First-principles data

With PBEsol, we obtain for a slab model of the (111) surface of La₂MnGa₆ (thickness ≈ 10 Å, indices referred to the ordered cell, Ge substituted for the outermost Ga) a magnetic moment of 0.33 μB/atom.
With LDA, we obtain for CoNiPd₂Si₈ (space group Pmmm) (remark: doubtful: it includes the strain energy of another functional's geometry) a ΔEf of -0.41 eV/atom.
Calculations on a neutral Nb-site vacancy in NbMoSSe₃ (space group P3m1) (pure-element reservoirs, 24-atom supercell) with PBE+D3(BJ) yield an E_f of 4.14 eV.
Calculations on a S atom occupying a N lattice site (next to 4 Y) in Y₂CN₃Br (space group Cmmm) (site fraction 1/12) with PBE (remark: doubtful) yield a total spin magnetic moment of the cell of 0.259 μB and a largest on-site spin moment of 0.033 μB.